{"compound": "rhombohedral LaAlO3", "space_group": "R-3c, #167", "system": "hafnium–vacancy complex (Hf_Al–V_O), charge +1, atom: Al with 5 O at 1.90 to 1.91 Å, 1.9 Å from the defect", "method": "HSE06 ΔSCF on r2SCAN geometries", "remark": "such values missed their lab check, which had only other elements", "Al 2p binding energy shift with respect to the pristine bulk [eV]": -0.23}
{"compound": "amorphous In-Ga-Zn-O (In:Ga:Zn = 4:1:1)", "system": "O atom (bonded to 3 In and 1 Zn; 3.29 Å from the defect) at an O vacancy holding one H (charge +1; as H on metal; the missing O was bonded to 3 In; nearest metals In at 2.1 Å, In at 2.2 Å, In at 2.2 Å, In at 3.0 Å and In at 3.5 Å)", "method": "HSE06 on r2SCAN geometries", "remark": "such values missed their lab check; a learned potential made the glass", "¹⁷O QCC (C_Q) [MHz]": -3.00}
{"compound": "amorphous In-Ga-Zn-O (In:Ga:Zn = 3:1:2)", "system": "O atom (bonded to 2 In and 1 Ga; 2.97 Å from the defect) at interstitial H (charge -1; as H on metal; nearest metals Zn at 1.7 Å, In at 1.9 Å, In at 2.2 Å, In at 2.8 Å and In at 3.2 Å)", "method": "LAK on r2SCAN geometries", "remark": "such values missed their lab check; a learned potential made the glass; usually not the lowest form at this charge", "¹⁷O QCC (C_Q) [MHz]": 3.74}
{"compound": "4H-SiC", "system": "fluorine–germanium complex (F_C–Ge_Si), ground-state structure at each charge state q", "method": "DD-r2SCAN", "remark": "not checked against measurements", "defect relaxation volume for q = 0 [Å3]": 8.5, "biaxial strain coefficient of the formation energy, (001) plane, tensile strain positive, charge state q = 0 [meV/%]": -96, "rate of change of the formation energy with uniaxial-stress tensile strain along [100], q = 0, lowest value over orientations [meV/%]": -102, "highest slope of formation energy vs. tensile strain among defect orientations, uniaxial stress along [100], charge 0 [meV/%]": 86}